[scalar-relativistic LDA] K + In system (two neutral atoms in free space), lowest electronic state found, relative to the separate atoms (remark: not checked against measurements): interaction energy (1.2 Å apart) = 67.05 eV, interaction energy (1.3 Å apart) = 46.21 eV, interaction energy (1.4 Å apart) = 31.92 eV, interaction energy (1.5 Å apart) = 22.13 eV, interaction energy (1.6 Å apart) = 15.41 eV, interaction energy (1.8 Å apart) = 7.549 eV
[scalar-relativistic ωB97M-V] C + Tl system (two neutral atoms in free space), lowest electronic state found, relative to the separate atoms (remark: not checked against measurements): interaction energy (0.2 Å apart) = 7677.1 eV, interaction energy (0.25 Å apart) = 4768.2 eV, interaction energy (0.3 Å apart) = 3127.9 eV, interaction energy (0.35 Å apart) = 2115.9 eV, interaction energy (0.4 Å apart) = 1481.1 eV, interaction energy (0.45 Å apart) = 1070.4 eV
[scalar-relativistic ωB97M-V] Sr + Ru system (two neutral atoms in free space), lowest electronic state found, relative to the separate atoms (remark: not checked against measurements): interaction energy (0.3 Å apart) = 10120.0 eV, interaction energy (0.35 Å apart) = 6833.3 eV, interaction energy (0.45 Å apart) = 3430.4 eV, interaction energy (0.5 Å apart) = 2455.5 eV, interaction energy (0.6 Å apart) = 1367.2 eV, interaction energy (0.7 Å apart) = 820.6 eV
[scalar-relativistic ωB97M-V] La + Hf system (two neutral atoms in free space), lowest electronic state found, relative to the separate atoms (remark: not checked against measurements; lacks spin-orbit coupling, which matters here): interaction energy (1.8 Å apart) = 7.876 eV, interaction energy (2 Å apart) = 1.460 eV, interaction energy (2.2 Å apart) = -1.244 eV, interaction energy (2.4 Å apart) = -1.998 eV
[scalar-relativistic LDA] Xe + Au system (two neutral atoms in free space), lowest electronic state found, relative to the separate atoms (remark: not checked against measurements): interaction energy (1.5 Å apart) = 39.05 eV, interaction energy (1.6 Å apart) = 25.29 eV, interaction energy (1.8 Å apart) = 10.20 eV, interaction energy (2 Å apart) = 3.664 eV, interaction energy (2.2 Å apart) = 0.955 eV, interaction energy (2.4 Å apart) = -0.075 eV
[scalar-relativistic CCSD(T)] an isolated pair of neutral Li and Tc atoms, lowest electronic state found, relative to the separate atoms (remark: not checked against measurements): interaction energy (0.8 Å apart) = 63.74 eV, interaction energy (0.9 Å apart) = 39.70 eV, interaction energy (1 Å apart) = 24.71 eV, interaction energy (1.1 Å apart) = 15.49 eV, interaction energy (1.2 Å apart) = 9.923 eV, interaction energy (1.3 Å apart) = 6.601 eV
[scalar-relativistic ωB97M-V] Al + Xe system (two neutral atoms in free space), lowest electronic state found, relative to the separate atoms (remark: not checked against measurements): interaction energy (3.25 Å apart) = 0.023 eV, interaction energy (3.5 Å apart) = -0.027 eV
[scalar-relativistic ωB97M-V] Be + Y system (two neutral atoms in free space), lowest electronic state found, relative to the separate atoms (remark: not checked against measurements): interaction energy (0.1 Å apart) = 10732.3 eV, interaction energy (0.125 Å apart) = 7412.6 eV, interaction energy (0.15 Å apart) = 5356.0 eV, interaction energy (0.2 Å apart) = 3102.1 eV, interaction energy (0.25 Å apart) = 2003.7 eV, interaction energy (0.3 Å apart) = 1385.4 eV
[scalar-relativistic r2SCAN] Mo + Ag system (two neutral atoms in free space), lowest electronic state found, relative to the separate atoms (remark: not checked against measurements): interaction energy (2.2 Å apart) = -0.177 eV, interaction energy (2.4 Å apart) = -0.980 eV
[scalar-relativistic Hartree-Fock] Be + Ag system (two neutral atoms in free space), lowest electronic state found, relative to the separate atoms (remark: not checked against measurements): interaction energy (0.9 Å apart) = 55.40 eV, interaction energy (1 Å apart) = 34.34 eV, interaction energy (1.1 Å apart) = 21.83 eV, interaction energy (1.2 Å apart) = 14.19 eV, interaction energy (1.3 Å apart) = 9.354 eV, interaction energy (1.4 Å apart) = 6.193 eV
[scalar-relativistic ωB97M-V] Cl + Rb system (two neutral atoms in free space), lowest electronic state found, relative to the separate atoms (remark: not checked against measurements): interaction energy (0.2 Å apart) = 11515.0 eV, interaction energy (0.25 Å apart) = 7050.7 eV, interaction energy (0.3 Å apart) = 4596.2 eV, interaction energy (0.35 Å apart) = 3173.2 eV, interaction energy (0.4 Å apart) = 2293.6 eV, interaction energy (0.45 Å apart) = 1678.1 eV
[scalar-relativistic LDA] Sr + Re system (two neutral atoms in free space), lowest electronic state found, relative to the separate atoms (remark: not checked against measurements; lacks spin-orbit coupling, which matters here): interaction energy (1.1 Å apart) = 139.6 eV, interaction energy (1.2 Å apart) = 87.97 eV, interaction energy (1.3 Å apart) = 55.61 eV, interaction energy (1.4 Å apart) = 34.64 eV, interaction energy (1.5 Å apart) = 21.02 eV, interaction energy (1.6 Å apart) = 12.38 eV
[scalar-relativistic ωB97M-V] K + Br system (two neutral atoms in free space), lowest electronic state found, relative to the separate atoms (remark: not checked against measurements): interaction energy (1.8 Å apart) = 5.461 eV, interaction energy (2 Å apart) = 0.578 eV, interaction energy (2.2 Å apart) = -2.016 eV, interaction energy (2.4 Å apart) = -3.297 eV
[scalar-relativistic LDA] Fe + Lu system (two neutral atoms in free space), lowest electronic state found, relative to the separate atoms (remark: not checked against measurements): interaction energy (1.3 Å apart) = 18.83 eV, interaction energy (1.4 Å apart) = 8.700 eV, interaction energy (1.5 Å apart) = 2.932 eV, interaction energy (1.6 Å apart) = -0.164 eV, interaction energy (1.8 Å apart) = -2.926 eV, interaction energy (2 Å apart) = -3.516 eV
[scalar-relativistic LDA] an isolated pair of neutral Cl and Ni atoms, lowest electronic state found, relative to the separate atoms (remark: not checked against measurements): interaction energy (0.5 Å apart) = 903.8 eV, interaction energy (0.6 Å apart) = 505.2 eV, interaction energy (0.7 Å apart) = 273.5 eV, interaction energy (0.8 Å apart) = 152.8 eV, interaction energy (0.9 Å apart) = 89.17 eV, interaction energy (1 Å apart) = 53.86 eV
[scalar-relativistic PBE0] H + Se system (two neutral atoms in free space), lowest electronic state found, relative to the separate atoms (remark: not checked against measurements): interaction energy (0.25 Å apart) = 439.3 eV, interaction energy (0.3 Å apart) = 288.1 eV, interaction energy (0.35 Å apart) = 199.4 eV, interaction energy (0.4 Å apart) = 144.0 eV, interaction energy (0.45 Å apart) = 107.2 eV, interaction energy (0.5 Å apart) = 81.20 eV
[scalar-relativistic MP2] B + Ta system (two neutral atoms in free space), lowest electronic state found, relative to the separate atoms (remark: not checked against measurements): interaction energy (0.15 Å apart) = 10708.4 eV, interaction energy (0.2 Å apart) = 5892.1 eV, interaction energy (0.25 Å apart) = 3574.6 eV, interaction energy (0.35 Å apart) = 1579.5 eV, interaction energy (0.4 Å apart) = 1097.3 eV, interaction energy (0.45 Å apart) = 779.6 eV
[scalar-relativistic MP2] Ca + Te system (two neutral atoms in free space), lowest electronic state found, relative to the separate atoms (remark: not checked against measurements): interaction energy (1.2 Å apart) = 85.03 eV, interaction energy (1.3 Å apart) = 58.10 eV, interaction energy (1.4 Å apart) = 39.58 eV, interaction energy (1.5 Å apart) = 27.28 eV, interaction energy (1.6 Å apart) = 19.12 eV, interaction energy (1.8 Å apart) = 8.164 eV
[scalar-relativistic Hartree-Fock] In + Ir system (two neutral atoms in free space), lowest electronic state found, relative to the separate atoms (remark: not checked against measurements): interaction energy (0.9 Å apart) = 467.5 eV, interaction energy (1 Å apart) = 296.7 eV
[scalar-relativistic PBE0] an isolated pair of neutral Ba and Pb atoms, lowest electronic state found, relative to the separate atoms (remark: not checked against measurements): interaction energy (0.9 Å apart) = 611.3 eV, interaction energy (1 Å apart) = 390.2 eV, interaction energy (1.1 Å apart) = 253.9 eV
[scalar-relativistic MP2] C + Ti system (two neutral atoms in free space), lowest electronic state found, relative to the separate atoms (remark: not checked against measurements): interaction energy (0.35 Å apart) = 842.6 eV, interaction energy (0.4 Å apart) = 607.3 eV, interaction energy (0.45 Å apart) = 451.8 eV, interaction energy (0.5 Å apart) = 341.5 eV, interaction energy (0.6 Å apart) = 193.1 eV, interaction energy (0.7 Å apart) = 106.5 eV
[scalar-relativistic CCSD(T)] Pd + I system (two neutral atoms in free space), lowest electronic state found, relative to the separate atoms (remark: not checked against measurements): interaction energy (1 Å apart) = 277.3 eV, interaction energy (1.1 Å apart) = 176.1 eV, interaction energy (1.2 Å apart) = 111.6 eV, interaction energy (1.3 Å apart) = 70.98 eV, interaction energy (1.4 Å apart) = 44.79 eV, interaction energy (1.5 Å apart) = 27.87 eV
[scalar-relativistic r2SCAN] Li + Br system (two neutral atoms in free space), lowest electronic state found, relative to the separate atoms (remark: not checked against measurements): interaction energy (0.8 Å apart) = 58.58 eV, interaction energy (0.9 Å apart) = 39.42 eV, interaction energy (1 Å apart) = 26.91 eV, interaction energy (1.1 Å apart) = 17.85 eV, interaction energy (1.2 Å apart) = 11.10 eV, interaction energy (1.3 Å apart) = 6.156 eV
[scalar-relativistic ωB97M-V] Se + Ta system (two neutral atoms in free space), lowest electronic state found, relative to the separate atoms (remark: not checked against measurements; lacks spin-orbit coupling, which matters here): interaction energy (1.6 Å apart) = 10.03 eV, interaction energy (1.8 Å apart) = 0.326 eV, interaction energy (2 Å apart) = -3.477 eV